Computed values

second transition state in the aqueous cleavage of the Mo-O bond of MoO2(OH)-OMoO2OH (a cluster model of MoO3) by HO2⁻ (keeping its O-O bond), 3 further explicit waters, etchant at 1 mol/L, a path on which the metal first binds the new group; at this point: H transfer; ωB97M-V/SMD//B3LYP-D4; Mo-O Wiberg bond order (bond to the leaving group) 0.70
β-Ga2O3 (C2/m), hafnium–vacancy complex (Hf(Ga)–V(Ga)), charge -1, spin 1/2, on the Ga site with 4 O at a mean 1.84 Å and the Ga site with 4 O at a mean 1.84 Å, about Cs symmetry, nucleus: Ga with 6 O at 1.93 to 2.11 Å, 1.99 Å from the atom with the most spin, mean of 2 alike; r²SCAN on HSE06 geometries (remark: this charge is never the stable one); quadrupole coupling eQVzz/h of ⁶⁹Ga 10.2 MHz; net spin on the atom (in its Voronoi cell) -0.008 electrons
reactant complex of the gas-phase ligand exchange TaH3Cp2 + AlH3 → TaH4Cp + AlH2Cp, singlet spin state; PBE0-D3(BJ)//ωB97X-D3(BJ) (remark: not checked against measurements); enthalpy at 298 K relative to the separated reactants -96.9 kJ/mol
Ti on the Si site at the coincidence interface between tetragonal MoSi2(110) and Ta-terminated TaN(0001) in the WC structure, substitutional at the most loosely packed Si site, 0.71 nm² per solute, 4:9 supercell matching, rotation 0.1°, in-plane strain in TaN of 2.8% and 2.5%; DFT-r2SCAN (remark: not checked against measurements; an idealized interface, with no sites tried inside the TaN); segregation energy from a substitutional site in bulk MoSi2 (negative if bound) -0.97 eV
m-HfO2, hydrogen–oxygen complex (H(i)–O(i)), spin-polarized, total moment 1 μB at charge state +2 and 0 μB at charge state +1, not the lowest-energy structure but a metastable one at charge state +1; HISS + one-dimensional multiphonon theory with HSE06 coupling (remark: the pair isn't bound at some charges; one vibration describes it poorly; one charge is only metastable; the host also self-traps holes; from an extrapolated curve; such values missed their lab check badly, and real capture can be far faster); direct multiphonon capture cross-section at 300 K (hole capture at charge +1) 1.5e-17 cm²
Pd2Al3 intermetallic (P-3m1), D5₁₃, shear plane (0001), shear direction [-12-10], other five stress components held at zero; RPBE (remark: the indices depend on the axes' setting, which may be turned 180° about c from the usual one); true shear stress (at 16.9% shear strain) 7.99 GPa; true shear stress (at 17.5% shear strain) 7.98 GPa; true shear stress (at 17.9% shear strain) 7.90 GPa; true shear stress (at 18.4% shear strain) 7.44 GPa; true shear stress (at 19.2% shear strain) 2.23 GPa; true shear stress (at 21% shear strain) 1.89 GPa
a-InGaZnO (In:Ga:Zn = 2:3:1), Ga atom (bonded to 4 O; 3.70 Å from the defect) at an O vacancy holding two H (charge 0; as two H on metals; the missing O was bonded to 1 In and 2 Ga; nearest metals Ga at 1.8 Å, In at 2.2 Å, Ga at 2.4 Å, Ga at 3.4 Å and Ga at 3.8 Å); DFT-r2SCAN (remark: not checked against measurements; a learned potential made the glass; with the core hole its sign may differ); initial-state Ga 1s binding-energy shift (relative to its element's mean in the defect-free film) -0.05 eV; initial-state Ga 1s binding-energy shift (relative to the same atom without the defect) -0.09 eV
outward diffusion of Si at the Al/Ru-terminated RuAl(110) surface, 1.3 Si atoms/nm², from its most stable site 2.15 to 4.3 Å deep to that on the surface; r²SCAN+rVV10 on rescaled rev-vdW-DF2 geometries (remark: not checked against measurements; the slab may have a lower magnetic state; metastable, as a structure with a displaced host atom lies over 1 eV lower; the saddle leads to a state with a displaced host atom; not the effective barrier, as the route passes a lower minimum that would trap the atom); energy of the saddle point relative to the starting site (without zero-point energy) 0.16 eV
gas-phase reaction Rh(Me-amd)(CO)2 + NH2 → Rh(CH3NC(CH3)NCH2)(CO)2 + NH3, Me-amd: N,N'-dimethylacetamidinate; ωB97M-V//ωB97X-D3(BJ); Eckart tunneling factor at the highest transition state (100 °C) 1; Eckart tunneling factor at the highest transition state (200 °C) 1; Eckart tunneling factor at the highest transition state (300 °C) 1; Eckart tunneling factor at the highest transition state (400 °C) 1
SrZrO3-based perovskite alloy with 1 Mg on the Zr sublattice and 2 La on the Sr sublattice per 8 formula units, lowest in energy of the arrangements tried, cell shape and volume relaxed, space group P1; r²SCAN+rVV10 (remark: not checked against measurements); effective coordination number of La 7.3; largest displacement of La from its ideal site 0.35 Å; mean bond length of Zr 2.095 Å; shortest bond of Zr 2.027 Å; effective coordination number of Zr 6; largest displacement of Zr from its ideal site 0.04 Å
lithium fluoride LiF (Fm-3m), (211) surface, 15.5 Å slab relaxed with 1×1 in-plane periodicity, cleavage between atomic layers 0.81 Å apart, Li and F exposed on both faces, at the outermost Li site; DFT-r2SCAN (remark: the clean faces are a reconstruction, which may need heat to form); outward displacement from the bulk site 0.42 Å; lateral displacement from the bulk site 2.91 Å; Bader charge 0.90 e; shortest Li-F distance 1.734 Å
amorphous In-Ga-Zn oxide (In:Ga:Zn = 2:1:3), O atom (of a hydroxyl; neighbours Ga at 2.02 Å (which has 6 O), Zn at 2.08 Å (4 O); H at 0.987 Å; 0.99 Å from the defect) at interstitial H (charge +1; as a hydroxyl; nearest metals Zn at 2.3 Å, Ga at 2.5 Å, Ga at 2.6 Å, In at 2.6 Å and In at 2.9 Å); HSE06 on r²SCAN geometries (remark: such values missed their lab check; a learned potential made the glass); quadrupole coupling C_Q of ¹⁷O -4.90 MHz; field-gradient asymmetry η 0.50
amorphous In2O3 (a-In2O3), In atom (bonded to 5 O; 3.35 Å from the defect) at an O vacancy (charge +2; the missing O was bonded to 3 In; nearest metals In at 2.1 Å, In at 2.2 Å, In at 2.4 Å, In at 2.8 Å and In at 3.3 Å); DFT-r2SCAN (remark: such values missed their lab check, which had only other elements; a learned potential made the glass); quadrupole coupling C_Q of ¹¹⁵In 150 MHz; field-gradient asymmetry η 0.57
reaction Ru(PhEt)(chd)* → Ru(PhEt)* + chd* on Ru(0001) precovered with 0.6 PhEt per nm², 1.59 nm² cell, PhEt: ethylbenzene, chd: 1,3-cyclohexadiene; harmonic transition-state theory on r²SCAN+rVV10//rev-vdW-DF2 (remark: the same calculation in rev-vdW-DF2 missed its lab check on clean surfaces' barriers; the barrier may be too high, as the path starts above the reactants' lowest state; may be too fast, as any rise to the separated fragments isn't counted; further bonds break past the saddle); log10 of the forward rate constant in s⁻¹ (200 °C) -28.8; log10 of the forward rate constant in s⁻¹ (300 °C) -21.2; log10 of the forward rate constant in s⁻¹ (400 °C) -15.8; log10 of the reaction probability per collision from the gas (300 °C, if the layer doesn't block it) -20.7
a Ga dangling bond (backed by two As and one O) with Si in place of the Ga near the interface of Al2O3 on Ga-terminated GaAs(001), 0.7 Å into the GaAs from interface 1, the upper cation-terminated (001) face of GaAs against Al2O3; DFT-HSE06 (remark: one site in one model; this method missed its lab check); transition level above valence band of GaAs (+1/0) 0.54 eV
amorphous indium-gallium oxide (1:2 In:Ga), In atom (neighbours O at 2.02, 2.07, 2.28, 2.28, 2.32 and 2.56 Å; nearest metal In at 3.07 Å; 3.96 Å from the defect) at an O vacancy (charge +2; the missing O was bonded to 1 In and 3 Ga; nearest metals Ga at 1.8 Å, Ga at 2.3 Å, In at 2.8 Å, Ga at 3.2 Å and Ga at 3.5 Å); HSE06 ΔSCF on r²SCAN geometries (remark: not checked against measurements; a learned potential made the glass; without the cell's charged background, about 0.2 eV higher per unit of positive charge); core-level In 3d binding-energy shift (relative to its element's mean in the defect-free film) 0.28 eV
α-cristobalite SiO2(101) with OSiMe3 and OH coverages of 2.4 and 2.4 nm⁻², O atom (in a molecule with no bond to the surface; bonded to C and Hf) of intact adsorbed Hf(MeCp)2Me(OMe), adsorbed at a surface density of 0.61 × 10¹⁴ per cm²; r²SCAN+rVV10 (remark: one of several forms of this termination); bond length O-C 1.39 Å; bond length O-Hf 1.94 Å; height above the adsorbate-free surface's top heavy atom 0.2 Å
bare Cu(111), Zr atom (bonded to 3 N and 5 C) of intact adsorbed ZrCp(NMe2)3, coverage 0.67 per nm²; r²SCAN ΔSCF on r²SCAN+rVV10 geometries (remark: its lab check passed, but had no case like this; its calibration, in a metal, may not carry over; less sure for a transition metal in a compound); core-level Zr 3d5/2 binding energy (from the Fermi level, calibrated to one measured line) 180.87 eV
prereaction complex for the ligand exchange TaH3F2(g) + BH3(g) → TaH4F(g) + BH2F(g), singlet spin state; PW6B95-D3(BJ)//ωB97X-D3(BJ) (remark: not checked against measurements); enthalpy at 298 K relative to the separated reactants -197.6 kJ/mol
amorphous gallium-zinc oxide (1:5 Ga:Zn), O atom (bonded to 1 Ga and 3 Zn; 2.49 Å from the defect) at interstitial H (charge -1; as H on metal; nearest metals Zn at 1.6 Å, Zn at 1.7 Å, Zn at 2.7 Å, Zn at 2.9 Å and Zn at 3.0 Å); LAK on r²SCAN geometries (remark: such values missed their lab check; a learned potential made the glass; usually not the lowest form at this charge; includes a lasting rearrangement of the glass); quadrupole coupling C_Q of ¹⁷O -2.79 MHz
bare (0001) β-Si3N4, C atom (bonded to 3 H and N; one of 4 alike) of intact adsorbed W(NtBu)2(NMe2)2, adsorbed at a surface density of 0.67 × 10¹⁴ per cm²; r²SCAN ΔSCF on r²SCAN+rVV10 geometries (remark: its lab check passed, but had no case like this; the surface is metastable, as it has a lower form; partly dissociated, with a bond stretched by over 18%); core-level C 1s binding energy (from the vacuum level of the adsorbate-free surface, calibrated to one measured line) 291.04 eV
additional N atom in a-W64B20N16, in one cell, at the highest saddle of the easiest endless path, with nearby atoms B 1.47, B 1.48, W 2.13, W 2.14, W 2.31 Å away, without zero-point energy; RPBE on rescaled r²SCAN geometries (remark: not checked against measurements; exchange with the host's own atoms wasn't searched, and may be easier; for H in metallic glasses such barriers are mostly above the measured ones; a learned potential made the glass); activation energy of permeation (per atom, from N2 gas) 1.78 eV; activation energy of diffusion 2.18 eV
HfSiO4 (I4_1/amd), tin-on-hafnium substitution (Sn(Hf)), net spin moment: 0 μB for charge 0, 1 μB for charge -1; DD-r²SCAN (remark: one charge is never the lowest (negative U); such values missed their lab check); relaxation energy (charge 0, from the geometry of charge -1) 1.50 eV; Huang Rhys factor (charge 0, from the geometry of charge -1) 27; effective phonon energy (charge 0, along the 0/-1 configuration coordinate) 51 meV; relaxation energy (charge -1, from the geometry of charge 0) 1.53 eV; Huang Rhys factor (charge -1, from the geometry of charge 0) 29; effective phonon energy (charge -1, along the 0/-1 configuration coordinate) 47 meV
Si(110), with one F on each top Si atom, etch step (*Si)(*SiF)SiF2 + F2(g) → (*SiF)SiF3 + *SiF (F2 breaking the Si-Si back bond; once the site has reacted with 1 F2), 1.25 nm² cell; RPBE//r²SCAN+rVV10 (remark: not checked against measurements); reaction energy (from the separated reactants to the product) -7.98 eV
non-crystalline La2Hf2O7, reaction Hf-O + H2 → Hf-H + H-O of one molecule with one Hf-O bond, single site picked for low TS energy, d(Hf–O) = 1.98 Å, attacked Hf coordination 6 O, leaving O coordination 1 Hf + 2 La, angles to the bond at that O = 106°, 128°; transition-state theory on r²SCAN+rVV10 (remark: not checked against measurements; a learned potential made the glass; other bonds change too; may be several orders of magnitude too high; the search is unsure in glasses with a metal; rough, as the saddle's unstable mode wasn't resolved; the attacked bond doesn't fully break; the energy may include a settling of the glass; no tunnelling or back reaction); log10 of the rate per bond in s⁻¹ (in equilibrium with the gas at 1 bar, 25 °C) -10.5
(0001) surface of α-Al2O3, hydroxylated with 15.3 bridging OH per nm², reaction O-AlMeCl* + H2O2 → O-AlCl(OMe)* + H2O (oxidant's insertion; following O-H* + AlMe2Cl → O-AlMeCl* + CH4; the grafted Al is bonded to one O and two OH of the surface), cell area 1.37 nm²; HSE06-D3(BJ)//r²SCAN+rVV10 (remark: a structure isn't fully relaxed); calculated gap of the thin slab with its surface states (at the transition state) 3.41 eV
a-InGaZnO (In:Ga:Zn = 5:1:3), Zn atom (bonded to 4 O; 3.01 Å from the defect) at an O vacancy holding one H (charge +1; as H on metal; the missing O was bonded to 3 In and 1 Zn; nearest metals Zn at 1.9 Å, In at 2.1 Å, In at 2.2 Å, In at 2.8 Å and Zn at 3.0 Å); DFT-r2SCAN (remark: not checked against measurements; a learned potential made the glass; without the cell's charged background, about 0.2 eV higher per unit of positive charge; with the core hole its sign may differ); initial-state Zn 1s binding-energy shift (relative to its element's mean in the defect-free film) 0.21 eV; initial-state Zn 1s binding-energy shift (relative to the same atom without the defect) 0.01 eV
Co replacing Al at the Σ7 (321) symmetric tilt boundary about [-111] in CsCl-type NiAl, replacing the least crowded aluminum atom, one solute atom for every 0.92 nm²; DFT-r2SCAN (remark: not checked against measurements); segregation energy from a substitutional site in bulk NiAl (negative if bound) -0.03 eV
a-InGaZnO (In:Ga:Zn = 3:1:1), O atom (bonded to 2 In and 1 Zn; 3.82 Å from the defect) at an O vacancy (charge 0; the missing O was bonded to 3 In and 1 Zn; nearest metals In at 2.0 Å, In at 2.1 Å, Zn at 2.5 Å, In at 2.7 Å and Zn at 2.9 Å); HSE06 on r²SCAN geometries (remark: such values missed their lab check; a learned potential made the glass; it may ionize in a larger cell); quadrupole coupling C_Q of ¹⁷O 6.29 MHz
oxygen vacancy in a TiN(001)/a-Al2O3/TiN(001) electrode stack, N = 8.6×10¹³ cm⁻², a-Al2O3 site coordinated to 3 Al, 7.1 Å from the electrode's outermost plane at interface 1; LAK (remark: one site in one model; includes a wider rearrangement of the stack; not checked against measurements); scavenging energy to move this site's O into the electrode (negative if favourable) (on an inner site of the electrode's N, which is pushed towards the interface or into it) 4.90 eV
lone Sb adatom at a square-microfaceted A step on Au(111); r²SCAN+rVV10; distance to the nearest Au atom (at the step's foot) 2.75 Å; Bader charge (at the step's foot) 0.55 e; magnitude of its Hirshfeld spin moment (at the step's foot) 0.00 μB
AlN (P63mc) at a doping level of 1.3×10²¹ cm⁻³ (2.78% substitution of Al by Ga), neutral dopants in a periodic supercell, undoped r2SCAN lattice parameters, without SOC; TASK on r²SCAN geometries (remark: not checked against measurements); dopant scattering potential for electrons (rms matrix element times cell volume, between states 0.63 Å⁻¹ apart and 0.80 eV from the band edge) 31 eV Å³